DFT results

Crystal	Symmetry	Theory	Electron effective mass [m_e]
C26H32N2	P-1	r2SCAN+rVV10	2.50
K3Ag3ZnF8	R-3m	DFT (r2SCAN)	0.60
C14H18O6	P-1	r2SCAN+rVV10	4.60
Cs2ZnMnF6	Fm-3m	r2SCAN+U	0.47
Na3NbF8	C2/c	DFT (r2SCAN)	18.00
barium tetragermanate-type BaSi4O9	P321	DFT (r2SCAN)	0.68
TlSrBr2Cl	Cmcm	r2SCAN+rVV10	0.58
CoMnO3	C2/m	r2SCAN+U	2.00
Ba2PaSe2S2	I4/mmm	r2SCAN+rVV10	8.00
Ba3GeSe4	Pmn2_1	r2SCAN+rVV10	0.47
CaAg6F8	R-3	DFT (r2SCAN)	0.54
RbKSc2S4	P-6m2	DFT (r2SCAN)	0.77
Al2SnO5	Cmcm	DFT (r2SCAN)	0.42
MnSbPoO6	Cc	r2SCAN+U	2.00
MgTaVO6	P42nm	DFT (r2SCAN)	2.50
Bi2TiO5	Cmc2_1	DFT (r2SCAN)	0.59